Within DFT-HSE06, an Y self-interstitial in LaY₇O₁₂ in C2/c, no. 15 (remark: further charges may be stable) is found to have a transition level ε(+3/+2) measured from the VBM of 4.22 eV, a transition level ε(+3/+2) measured down from the CBM of 1.35 eV, a transition level ε(+2/+1) measured from the VBM of 4.43 eV, a transition level ε(+2/+1) measured down from the CBM of 1.14 eV, a transition level ε(+1/-1) measured from the VBM of 4.85 eV and a transition level ε(+1/-1) measured down from the CBM of 0.72 eV. Within r2SCAN with HSE06 band edges, interstitial O in InNbO4 in P2/c (remark: further charges may be stable) is found to have a transition level ε(+2/+1) measured from the VBM of 0.95 eV, a transition level ε(+2/+1) measured down from the CBM of 3.85 eV, a transition level ε(+1/0) measured from the VBM of 1.29 eV, a donor ionization energy (+1/0) of 3.51 eV, a transition level ε(0/-2) measured from the VBM of 2.69 eV and a transition level ε(0/-2) measured down from the CBM of 2.12 eV. Within DFT-r2SCAN, a Ti-on-Hf substitution adjacent to a Sc-on-Hf substitution in HfZrO₄ in Pc, no. 7 (compositionally ordered alloy) is found to have an acceptor ionization energy (0/-1) of 0.14 eV, a transition level ε(-1/-2) measured from the VBM of 3.49 eV and a transition level ε(-2/-3) measured from the VBM of 4.36 eV. Y on Nb's site in tetragonal YNbO4 in I41/a was studied in r2SCAN with HSE06 band edges (remark: further charges may be stable), where its transition level ε(+1/-1) measured from the VBM equals 1.05 eV and its transition level ε(+1/-1) measured down from the CBM equals 4.40 eV. Within r2SCAN with HSE06 band edges, a Ni-on-Zn substitution in Cu₂ZnSiTeS₃ in Cm, no. 8 (remark: further charges may be stable) is found to have an acceptor ionization energy (0/-1) of 0.98 eV and a transition level ε(0/-1) measured down from the CBM of 0.87 eV. A Pt vacancy in PtSi₃As₂ in P1, no. 1 (on the 1a site, fractional coordinates 0, 0, 0) was studied in r2SCAN with HSE06 band edges, where its acceptor ionization energy (0/-1) equals 0.51 eV and its transition level ε(0/-1) measured down from the CBM equals 0.26 eV. A Cl-on-O substitution in Ba₃(PO₄)₂ in R3̄m, no. 166 (Wyckoff position 6c at (0, 0, 0.33)) was studied in DFT-HSE06, where its transition level ε(+1/-1) measured from the VBM equals 4.58 eV and its transition level ε(+1/-1) measured down from the CBM equals 2.42 eV. Within DD-RSH-CAM, a Li-on-Cd substitution in CdZn₇Se₈ in F4̄3m, no. 216 (remark: further charges may be stable) is found to have a transition level ε(+1/-1) measured from the VBM of 0.21 eV and a transition level ε(+1/-1) measured down from the CBM of 2.61 eV. Within DFT-r2SCAN, a H interstitial adjacent to a W vacancy in 2H-WSe₂ in P6₃/mmc, no. 194 (remark: at or just beyond a band edge in HSE06) is found to have a transition level ε(-2/-3) measured from the VBM of 1.27 eV. Within DFT-HSE06, a F-on-Se substitution in RbAgSe₄ in P2₁2₁2₁, no. 19 (on the 4a site, fractional coordinates 0.19, 0.86, 0.1) is found to have a transition level ε(+1/0) measured from the VBM of 0.57 eV, a donor ionization energy (+1/0) of 1.37 eV, an acceptor ionization energy (0/-1) of 0.91 eV and a transition level ε(0/-1) measured down from the CBM of 1.03 eV. A H interstitial adjacent to a H interstitial in alpha-Al₂O₃ in R3̄c, no. 167 was studied in DFT-HSE06, where its transition level ε(+2/0) measured from the VBM equals 4.12 eV, its transition level ε(+2/0) measured down from the CBM equals 3.99 eV, its transition level ε(0/-2) measured from the VBM equals 7.14 eV and its transition level ε(0/-2) measured down from the CBM equals 0.97 eV. An O vacancy in Zr₃GeO₈ in I4̄2m, no. 121 (Wyckoff site 8i, x = 0.21, y = 0.21, z = 0.41) was studied in DD-RSH-CAM, where its transition level ε(+2/0) measured from the VBM equals 3.85 eV, its transition level ε(+2/0) measured down from the CBM equals 2.89 eV, its acceptor ionization energy (0/-1) equals 5.84 eV and its transition level ε(0/-1) measured down from the CBM equals 0.90 eV. Within DFT-HSE06, a Cd self-interstitial in Cd₂ZnTe₃ in Cc, no. 9 (remark: further charges may be stable) is found to have a transition level ε(+2/+1) measured from the VBM of 1.46 eV, a transition level ε(+2/+1) measured down from the CBM of 0.30 eV, a transition level ε(+1/0) measured from the VBM of 1.53 eV and a donor ionization energy (+1/0) of 0.24 eV. Within DFT-HSE06, a N-on-O substitution in orthorhombic-I ZrO₂ in Pbca, no. 61 (Wyckoff position 8c at (0.0, 0.02, 0.74)) (remark: further charges may be stable) is found to have a transition level ε(+3/+1) measured from the VBM of 1.75 eV, a transition level ε(+3/+1) measured down from the CBM of 3.63 eV, a transition level ε(+1/-1) measured from the VBM of 1.77 eV and a transition level ε(+1/-1) measured down from the CBM of 3.61 eV. A Zn self-interstitial in ZnAs₂O₄ in P2₁/c, no. 14 was studied in DFT-HSE06 (remark: further charges may be stable), where its transition level ε(+2/0) measured from the VBM equals 2.90 eV and its transition level ε(+2/0) measured down from the CBM equals 1.94 eV. Within DFT-HSE06, Co on C's site in 3C-SiC in F-43m (remark: further charges may be stable) is found to have a transition level ε(+2/+1) measured from the VBM of 0.74 eV, a transition level ε(+2/+1) measured down from the CBM of 1.49 eV and a donor ionization energy (+1/0) of 0.04 eV.